Calculated properties

InMn2Pt (F-43m); DFT-PBEsol; density of states N(E) averaged over approximately EF ± 0.2 eV: 0.542 states/eV per atom; average Fermi velocity: 3.971 10⁵ m/s; spin polarisation near the Fermi level: -16.50 %; maximum local spin moment: 3.596 μB
Pt5PbP (P4/mmm); WC; density of states N(E) averaged over approximately EF ± 0.2 eV: 0.350 states/eV per atom